DFT results

Compound  Space group  System  Method  Remark  Result
Zn₂Ge₂AsP₃  C2  Er-on-Zn substitution  r²SCAN with HSE06 band edges  -  unpaired electron count excluding 4f shells at charge +1 0.00; unpaired electron count excluding 4f shells at charge 0 1; unpaired electron count excluding 4f shells at charge -1 0.00
SrCuAs  P63/mmc  Gd on Sr's site  r²SCAN with HSE06 band edges  -  unpaired electron count excluding 4f shells at charge +1 0.00; unpaired electron count excluding 4f shells at charge 0 1
dolomite CaMg(CO₃)₂  R3̄  Pm-on-Ca substitution  r²SCAN with HSE06 band edges  -  unpaired electron count excluding 4f shells at charge +1 0.00; unpaired electron count excluding 4f shells at charge 0 1; unpaired electron count excluding 4f shells at charge -1 0.00; unpaired electron count excluding 4f shells at charge -2 1; unpaired electron count excluding 4f shells at charge -3 0.00
Sc₃GaO₆  R3̄  Sm-on-Sc substitution  r²SCAN with HSE06 band edges  -  unpaired electron count excluding 4f shells at charge +1 1; unpaired electron count excluding 4f shells at charge 0 0.00
ErMoO₄F  P2₁/c  Mg-on-Er substitution  r²SCAN with HSE06 band edges  further charges may be stable  unpaired electron count excluding 4f shells at charge 0 1; unpaired electron count excluding 4f shells at charge -1 0.00
Ca₃Cu₂Zn₂As₄  P3̄m1  Dy-on-Ca substitution, site 1a at 0 0 0  r²SCAN with HSE06 band edges  -  unpaired electron count excluding 4f shells at charge +1 0.00; unpaired electron count excluding 4f shells at charge 0 1
MgGaF₅  C222₁  Er-on-Mg substitution  r²SCAN with HSE06 band edges  -  unpaired electron count excluding 4f shells at charge +1 0.00; unpaired electron count excluding 4f shells at charge 0 1; unpaired electron count excluding 4f shells at charge -1 0.00
Li₂HfO₃  C2/c  Nd-on-Li substitution, site 4e at 0 0.24 0.25  r²SCAN with HSE06 band edges  -  unpaired electron count excluding 4f shells at charge +2 0.00; unpaired electron count excluding 4f shells at charge +1 1; unpaired electron count excluding 4f shells at charge 0 0.00; unpaired electron count excluding 4f shells at charge -3 1
ZnSiAsP  I2₁2₁2₁  Nd-on-Zn substitution  r²SCAN with HSE06 band edges  -  unpaired electron count excluding 4f shells at charge +1 0.00; unpaired electron count excluding 4f shells at charge 0 1; unpaired electron count excluding 4f shells at charge -1 0.00
Sr₂MgWO₆  I4/m  Nd-on-Sr substitution  r²SCAN with HSE06 band edges  further charges may be stable  unpaired electron count excluding 4f shells at charge +1 0.00; unpaired electron count excluding 4f shells at charge 0 1
Ho₂Si₄CN₆  P2₁/c  Sm-on-Ho substitution, site 4e at 0.17 0.07 0.91  r²SCAN with HSE06 band edges  Its formation energy is below zero at every Fermi level, so either the crystal takes up this defect in bulk, or a competing phase that would limit it isn't listed  unpaired electron count excluding 4f shells at charge +1 1; unpaired electron count excluding 4f shells at charge 0 0.00
Mg4Nb2O9  P-3c1  Dy on Mg's site, site 4d at 1/3 2/3 0.31  r²SCAN with HSE06 band edges  further charges may be stable  unpaired electron count excluding 4f shells at charge +1 0.00; unpaired electron count excluding 4f shells at charge 0 1
CsPrS₂  R3̄m  Cs antisite on the Pr site  r²SCAN+rVV10 with HSE06 band edges  further charges may be stable  unpaired electron count excluding 4f shells at charge -1 1; unpaired electron count excluding 4f shells at charge -2 0.00
BaAlNbO₅  C2/c  Er-on-Ba substitution  r²SCAN with HSE06 band edges  further charges may be stable  unpaired electron count excluding 4f shells at charge +1 0.00; unpaired electron count excluding 4f shells at charge 0 1
NaErO₂  C2/c  Er interstitial  r²SCAN with HSE06 band edges  further charges may be stable  unpaired electron count excluding 4f shells at charge +3 0.00; unpaired electron count excluding 4f shells at charge +2 1
Tb₂SiCl₂  P3̄m1  Tb interstitial  r²SCAN+rVV10 with HSE06 band edges  further charges may be stable  unpaired electron count excluding 4f shells at charge +3 0.00; unpaired electron count excluding 4f shells at charge +2 1
ErMoO4Cl  C2/m  Er on Mo's site  r²SCAN with HSE06 band edges  -  unpaired electron count excluding 4f shells at charge +1 0.00; unpaired electron count excluding 4f shells at charge 0 1; unpaired electron count excluding 4f shells at charge -1 0.00; unpaired electron count excluding 4f shells at charge -2 1; unpaired electron count excluding 4f shells at charge -3 0.00
Ba₃Sc₄O₉  R3̄m  Sm-on-Sc substitution, site 6c at 0 0 0.16  r²SCAN with HSE06 band edges  further charges may be stable  unpaired electron count excluding 4f shells at charge 0 0.00; unpaired electron count excluding 4f shells at charge -1 1
ν-SmBO₃  -  Mg-on-Sm substitution, site 2i at 0.06 0.35 0.27  r²SCAN with HSE06 band edges  further charges may be stable  unpaired electron count excluding 4f shells at charge 0 1; unpaired electron count excluding 4f shells at charge -1 0.00
LiMg4Os2H13  P63/mmc  Dy on Li's site  r²SCAN with HSE06 band edges  further charges may be stable  unpaired electron count excluding 4f shells at charge +2 0.00; unpaired electron count excluding 4f shells at charge +1 1; unpaired electron count excluding 4f shells at charge -1 1
K₆Si₂O₇  P2₁/c  Tb-on-K substitution, site 4e at 0.29 0.53 0.05  r²SCAN with HSE06 band edges  further charges may be stable  unpaired electron count excluding 4f shells at charge +2 0.00; unpaired electron count excluding 4f shells at charge +1 1
Na3AgO2  Ibam  Ho on Na's site, site 4a at 0 0 0.25  r²SCAN with HSE06 band edges  further charges may be stable  unpaired electron count excluding 4f shells at charge +2 0.00; unpaired electron count excluding 4f shells at charge +1 1; unpaired electron count excluding 4f shells at charge 0 0.00
BaHf2O5  C2/m  Pr on Ba's site, site 4i at 0.15 0 0.5  r²SCAN with HSE06 band edges  further charges may be stable  unpaired electron count excluding 4f shells at charge +1 0.00; unpaired electron count excluding 4f shells at charge 0 1
LaY₇O₁₂  C2/c  Sm-on-La substitution  r²SCAN with HSE06 band edges  -  unpaired electron count excluding 4f shells at charge 0 0.00; unpaired electron count excluding 4f shells at charge -1 1
TbBi₂O₄Br  P4/mmm  Fe-on-Tb substitution  r²SCAN with HSE06 band edges  -  unpaired electron count excluding 4f shells at charge +1 4; unpaired electron count excluding 4f shells at charge 0 5; unpaired electron count excluding 4f shells at charge -1 4
TiSn3O8  Immm  Dy on Sn's site, site 2b at 0 0.5 0.5  r²SCAN with HSE06 band edges  further charges may be stable  unpaired electron count excluding 4f shells at charge 0 1; unpaired electron count excluding 4f shells at charge -1 0.00
BaTi2F10  C2/c  Ho on Ba's site  r²SCAN with HSE06 band edges  further charges may be stable  unpaired electron count excluding 4f shells at charge +1 0.00; unpaired electron count excluding 4f shells at charge 0 1
Dy₃CuGeSe₇  P6₃  Dy vacancy  r²SCAN with HSE06 band edges  further charges may be stable  unpaired electron count excluding 4f shells at charge +1 0.00; unpaired electron count excluding 4f shells at charge -2 1; unpaired electron count excluding 4f shells at charge -3 0.00
Ca₂NF  Fd3̄m  Gd-on-Ca substitution  r²SCAN with HSE06 band edges  -  unpaired electron count excluding 4f shells at charge +1 0.00; unpaired electron count excluding 4f shells at charge 0 1; unpaired electron count excluding 4f shells at charge -1 0.00
clinoenstatite (MgSiO3)  P21/c  Pr on Mg's site, site 4e at 0.24 0.01 0.46  r²SCAN with HSE06 band edges  -  unpaired electron count excluding 4f shells at charge +1 0.00; unpaired electron count excluding 4f shells at charge 0 1; unpaired electron count excluding 4f shells at charge -1 0.00
NaSmSe₂  R3̄m  Na antisite on the Sm site  r²SCAN+rVV10 with HSE06 band edges  further charges may be stable  unpaired electron count excluding 4f shells at charge 0 0.00; unpaired electron count excluding 4f shells at charge -1 1; unpaired electron count excluding 4f shells at charge -2 0.00
ZnBe₂S₃  Fdd2  Pm-on-Zn substitution  r²SCAN with HSE06 band edges  further charges may be stable  unpaired electron count excluding 4f shells at charge +1 0.00; unpaired electron count excluding 4f shells at charge 0 1